First-principles data

| Compound | Method | Shortest interfacial C–Ni bond, adsorbate C to surface Ni [Å] | Shortest interfacial O–Ni bond, adsorbate O to surface Ni [Å] | Length of the C–C bond in the adsorbed state [Å] | Carbon–oxygen bond length in the adsorbate [Å] |
|---|---|---|---|---|---|
| CH3C(CH3)OH* on Ni(111) | rev-vdW-DF2 | 1.98 | 2.08 | 1.52 | 1.48 |